Calculated properties

r2SCAN gives Hg2ZnSe3 (P-3m1) a density of states within about 0.2 eV of the Fermi level of 0.431 states/eV per atom. PET-MAD-S 1.6 (machine-learned potential) predicts that Ti3W2Rh (I4/mmm) (I4/mmm order with 56% unlike pairs) has a formation energy of -0.29 eV per atom. r2SCAN gives BaAg2ZnSn (Imm2) a density of states within about 0.2 eV of the Fermi level of 0.329 states/eV per atom. r2SCAN predicts that Ag (I4/mmm) has a density of states within about 0.2 eV of the Fermi level of 0.264 states/eV per atom and a mean Fermi velocity of 14.68 10⁵ m/s. MACE-MPA-0 (machine-learned potential) predicts that Ce2PdRh5B2 (I4/mmm) has a lowest optical phonon at the zone centre (negative if imaginary) of 66.29 cm⁻¹. SevenNet-0+D3(BJ) (machine-learned potential) predicts that Zr2TiVS8 (P-3m1) has a bulk modulus of 40 GPa. PBEsol predicts that In5AlP2As4 (P4mm) has a density of states within about 0.4 eV of the Fermi level of 0.453 states/eV per atom. r2SCAN+D3(BJ) predicts that C5H8Te3 (C2/c) has an electron effective mass of 1.00 electron masses. DD-PBE0 predicts that Cs2Cu2HfSe4 (C222) has a computed smallest direct gap of 3.280 eV. LDA gives Cu3In2 (P-3m1) (remark: doubtful: it includes the strain energy of another functional's geometry) a formation energy of 0.03 eV per atom. PBEsol gives Ti4WCo (Cmmm) a formation energy of -0.09 eV per atom. PBEsol gives Pt2Ni2AgRu3 (P1) (remark: doubtful: it relaxed to a cell whose proportions differ from the given one's by over 8%) a density of states within about 0.4 eV of the Fermi level of 1.352 states/eV per atom and an energy relative to the I4mm order of -33.73 meV/atom.